Simulation summary

According to DFT-HSE06, AlAg4Y3S8 [C2/m, #12] has a calculated E_gap of 1.61 eV.